DFT results

Within r2SCAN, aluminum nitride (P63mc, #186) (wurtzite structure, in shear on (11-20) along [0001], other stresses relaxed) is found to have a shear modulus (at small strain) of 124 GPa.